DFT results

We ran r²SCANh on HfTiSrBaO6 (I-4) (remark: doubtful: it includes the strain energy of another functional's geometry) and found that its energy of mixing from Sr2TiHfO6 and Ba2TiHfO6 in the I4/m structure is 9.386 meV/atom.